Calculated properties

crystal  symmetry  theory  result
AuCaInMg  C2/m, no. 12  DFT (r2SCAN)  number of electrons in occupied 5d states per Au atom 9.7; centroid of the occupied Au 5d PDOS (EF = 0) -5.07 eV; number of electrons in occupied 5s states per In atom 1.4; centroid of the occupied In 5s PDOS (EF = 0) -5.49 eV; number of electrons in occupied 5p states per In atom 2.7; centroid of the occupied In 5p PDOS (EF = 0) -2.63 eV
CuGdNiSi2  I-4m2, no. 119  DFT (r2SCAN)  number of electrons in occupied 3d states per Cu atom 9.7; centroid of the occupied Cu 3d PDOS (EF = 0) -3.91 eV; number of electrons in occupied 3p states per Si atom 3.1; centroid of the occupied Si 3p PDOS (EF = 0) -3.54 eV
SrAg6Au6  Immm  DFT (r2SCAN)  number of electrons in occupied 4d states per Ag atom 9.9; centroid of the occupied Ag 4d PDOS (EF = 0) -4.65 eV; number of electrons in occupied 5d states per Au atom 9.8; centroid of the occupied Au 5d PDOS (EF = 0) -4.55 eV
ScMg5Pd6  P2/m  DFT (r2SCAN)  number of electrons in occupied 3d states per Sc atom 1.8; centroid of the occupied Sc 3d PDOS (EF = 0) -2.80 eV; number of electrons in occupied 4d states per Pd atom 9.6; centroid of the occupied Pd 4d PDOS (EF = 0) -3.34 eV
Pd6AlSn2  P-62m  DFT (r2SCAN)  number of electrons in occupied 5p states per Sn atom 2.6; centroid of the occupied Sn 5p PDOS (EF = 0) -3.72 eV
Li3PaGe2Se6  C2/m  DFT (r2SCAN)  number of electrons in occupied 4p states per Se atom 4.6; Se 4p-band center vs. VBM (occupied states) -2.45 eV
Cu5Au6Ga  P2/m  DFT (r2SCAN)  number of electrons in occupied 3d states per Cu atom 9.8; centroid of the occupied Cu 3d PDOS (EF = 0) -2.53 eV; number of electrons in occupied 5d states per Au atom 9.7; centroid of the occupied Au 5d PDOS (EF = 0) -4.95 eV; number of electrons in occupied 4s states per Ga atom 1.4; centroid of the occupied Ga 4s PDOS (EF = 0) -7.26 eV
AgCaGe  Imm2, no. 44  DFT (r2SCAN)  number of electrons in occupied 4d states per Ag atom 9.8; centroid of the occupied Ag 4d PDOS (EF = 0) -5.65 eV; number of electrons in occupied 4s states per Ge atom 1.6; centroid of the occupied Ge 4s PDOS (EF = 0) -8.93 eV; number of electrons in occupied 4p states per Ge atom 3.7; centroid of the occupied Ge 4p PDOS (EF = 0) -2.90 eV
Cs3O3PS  P2_1/m, no. 11  DFT (r2SCAN)  number of electrons in occupied 3p states per S atom 5.0; S 3p-band center vs. VBM (occupied states) -0.85 eV
GeN2SnTi4  P-6m2, no. 187  DFT (r2SCAN)  number of electrons in occupied 3d states per Ti atom 2.8; centroid of the occupied Ti 3d PDOS (EF = 0) -2.79 eV; number of electrons in occupied 5s states per Sn atom 1.4; centroid of the occupied Sn 5s PDOS (EF = 0) -8.16 eV; number of electrons in occupied 5p states per Sn atom 2.9; centroid of the occupied Sn 5p PDOS (EF = 0) -4.13 eV
Cl5PuTl  C2/c, no. 15  r2SCAN+U  number of electrons in occupied 6s states per Tl atom 2.0; Tl 6s-band center vs. VBM (occupied states) -2.69 eV; number of electrons in occupied 6p states per Tl atom 0.6; number of electrons in occupied 6d states per Pu atom 2.2; number of electrons in occupied 5f states per Pu atom 4.8; Pu 5f-band center vs. VBM (occupied states) -1.73 eV
CoGe2Nd  Cmcm, no. 63  DFT (r2SCAN)  number of electrons in occupied 4p states per Ge atom 2.8; centroid of the occupied Ge 4p PDOS (EF = 0) -3.14 eV
Br6GdSc  C2, no. 5  r2SCAN+rVV10  number of electrons in occupied 5d states per Gd atom 1.7; number of electrons in occupied 4f states per Gd atom 7.1; Gd 4f-band center vs. VBM (occupied states) -3.76 eV; number of electrons in occupied 3d states per Sc atom 1.5; number of electrons in occupied 4p states per Br atom 5.4; Br 4p-band center vs. VBM (occupied states) -1.44 eV
C6H8F12N4Ta2  P2_1/c, no. 14  r2SCAN+rVV10  number of electrons in occupied 5d states per Ta atom 2.0; Ta 5d-band center vs. VBM (occupied states) -5.65 eV; number of electrons in occupied 2p states per C atom 2.8; C 2p-band center vs. VBM (occupied states) -5.21 eV; number of electrons in occupied 2p states per N atom 3.4; N 2p-band center vs. VBM (occupied states) -6.77 eV
MgS8Y6  Fm-3m, no. 225  DFT (r2SCAN)  number of electrons in occupied 4d states per Y atom 2.1; number of electrons in occupied 3p states per S atom 4.8; centroid of the occupied S 3p PDOS (EF = 0) -4.95 eV
InHf3N2  P63/mmc  DFT (r2SCAN)  number of electrons in occupied 2p states per N atom 4.1; centroid of the occupied N 2p PDOS (EF = 0) -5.60 eV